| crystal | symmetry | system | method | remark | result |
|---|---|---|---|---|---|
| tetragonal BaO2 | I4/mmm | - | LDA (VWN) | - | calculated bandgap energy 2.05 eV |
| TaSnS2Se2 | - | sheet, -1.6% biaxial strain in its plane | DFT (LDA) | - | WF 5.43 eV |
| HfTlAlP2 | P-4m2 | - | PET-OMAD-S (machine-learned potential) | - | C11 30.64 GPa; C12 40.40 GPa; C13 19.63 GPa; C33 50.81 GPa; C44 -0.87 GPa |
| monoclinic ReFeB₈ | C2/m | - | PET-OMat-S (machine-learned potential) | without LO-TO splitting | highest optical phonon frequency at Γ 909 cm⁻¹ |
| PdAg2Cu3Sn2 | Pm | - | DFT (PBE) | - | cell parameter a 4.994 Å; lattice parameter b 4.555 Å; lattice parameter c 5.826 Å; mass density 9.400 g cm⁻³; ⟨d_NN⟩ 2.757 Å; conventional unit-cell parameter β 90.64 deg |
| cubic TiAl₃N₄ | Pm3̄m | - | DFT (PBEsol) | doubtful: it includes the strain energy of another functional's geometry | formation energy from the elements -1.61 eV/atom |
| cubic ordered Ta₀.₇₅Nb₀.₂₅C | Pm3̄m | (001)-plane biaxial strain: +1.6% | SevenNet-l3i5 (machine-learned potential) | without LO-TO splitting | highest optical phonon frequency at Γ 541 cm⁻¹ |
| beta-Li3PO4 | Pmn21 | +1.6% uniaxial strain along [001] | DFT (PBEsol) | - | m_e* 0.61 m_0 |